ZrMn2B2 (space group I4/mmm) / HSE06 / density of states within about 0.2 eV of the Fermi level 0.339 states/eV per atom / spin polarisation near the Fermi level -12.19 % / largest spin moment on one atom 3.027 μB
LaTa2Fe3 (space group P4/mmm, #123), (110)-oriented surface, 4.3-Å-thick slab / AM05 / density of states within about 0.2 eV of the Fermi level 1.131 states/eV per atom / spin polarisation near the Fermi level -30.56 % / largest spin moment on one atom 1.696 μB
Zr2PdH2 (space group I4/mmm, #139) / r2SCAN / density of states within about 0.2 eV of the Fermi level 0.653 states/eV per atom
La2BiS (space group R-3m, #166), (10-10)-oriented surface, 7.6-Å-thick slab / r2SCAN / density of states within about 0.2 eV of the Fermi level 0.724 states/eV per atom
CaPd2InGa, (100) thin film, ~9 Å thick, indexed on the ordered crystal's axes / r2SCAN / density of states within about 0.2 eV of the Fermi level 0.470 states/eV per atom
Ag3Cu7 (space group P4mm, #99) / BEEF-vdW / density of states within about 0.2 eV of the Fermi level 0.294 states/eV per atom
Ag4SnSe5, (001) film, about 8 Å thick, with Zr for the outermost Sn / r2SCAN (remark: doubtful) / density of states within about 0.2 eV of the Fermi level 0.474 states/eV per atom
TiPt (space group P4/mmm) / SCAN+rVV10 / density of states within about 0.2 eV of the Fermi level 0.973 states/eV per atom / mean Fermi velocity 4.077 10⁵ m/s
Ba2Au3 (space group R-3m, #166) / r2SCAN / density of states within about 0.2 eV of the Fermi level 0.537 states/eV per atom
HfZrMoIr (space group F-43m), (110) surface, 11.5 Å film / HSEsol+SOC / density of states within about 0.2 eV of the Fermi level 0.634 states/eV per atom
Ta4AlGe (space group I422, #97), (100)-oriented surface, 12.5-Å-thick slab / SOGGA / density of states within about 0.2 eV of the Fermi level 0.725 states/eV per atom
CaTl3 (space group Pm-3m, #221), (111)-oriented surface, 5.5-Å-thick slab / LDA (remark: doubtful) / density of states within about 0.2 eV of the Fermi level 0.543 states/eV per atom